Computed values

We ran r²SCAN+rVV10//rev-vdW-DF2 on breakdown of Mo(PF3)6* into Mo(PF3)5* and PF3* on an Mo(110) surface carrying a preadsorbed O layer of 6.8 atoms per nm² (1.75 nm² cell) (remark: the same calculation in rev-vdW-DF2 missed its lab check on clean surfaces' barriers; a bond is so stretched that an adsorbate may be little more than its pieces) and found that its reverse activation barrier from the separately adsorbed products is 2.91 eV.